According to r2SCAN, orthorhombic Rb2TeBr3Cl3 [Fmm2] (remark: doubtful: the cell and its end members may not have kept one structure) has a Rb2TeCl6–Rb2TeBr6 mixing energy (Fm-3m endmembers as reference) of 4.432 meV per atom.